Computed values

compound  case  functional  remark  adsorption energy before reaction (negative if bound) [eV]  reaction energy (from the separated reactants to the separated products) [eV]  reaction energy (from the separated reactants to the adsorbed products, before desorption) [eV]  desorption energy of the gaseous product [eV]
Si(111) with a monolayer of H (one on each outermost Si atom)  etch step (*Si)GeH(OH)2 + HCl(g) → *SiH + GeHCl(OH)2(g) (HCl breaking the last Ge-Si back bond), simulation cell of 1.15 nm²  HSE06-D3(BJ)//r2SCAN+rVV10  not checked against measurements  -0.39  -0.14  -0.45  0.31
α-cristobalite SiO$_2$(101) surface with 4.9 single silanols/nm²  etch step (*O)3SiCl + H2O(g) → (*O)3Si(OH) + HCl(g) (H2O replacing Cl), simulation cell of 1.63 nm²  rev-vdW-DF2//r2SCAN+rVV10  not checked against measurements  -0.70  -0.18  -0.59  0.41